## Ni [Fm3̄m], [010] step on the (100) surface, unreconstructed, one layer high, from the vicinal (701) surface with terraces 12.1 Å wide
r2SCAN+rVV10 on rescaled PBEsol geometries results
remark: this method missed its lab check
step energy per repeat unit along the edge: 379 meV
ledge energy per unit length: 109.2 meV/Å